{"formula": "Ba2CuLa4O10Pt", "sg": "Cmmm, orthorhombic", "xc": "r²SCAN+U", "remark": "without LO-TO splitting", "highest optical phonon frequency at Γ [1/cm]": 698}